## indium aluminum oxide InAlO3 in P63/mmc, #194, under biaxial strain of +0.75% in the (0001) plane
DFT-PBEsol results
direction-averaged hole mass m_h (harmonic mean): 1.403 m_e
energy difference ΔE with respect to the unstrained lattice: 1.086 meV per atom
mean in-plane normal stress in the tension-positive convention: 2.359 GPa

## barium aluminum tin oxide BaAl2SnO6 in R32, #155
RPBE results
direction-averaged hole mass m_h (harmonic mean): 1.145 m_e